Calculations on InZr4C2 [Cmcm] with r2SCAN yield a fraction of the positive contribution to thermal expansion canceled by modes with negative Grüneisen parameters at room temperature (r2SCAN) of 0.00 % and an α_V/3 at room temperature (r2SCAN, full QHA) of 7.1 ppm/K.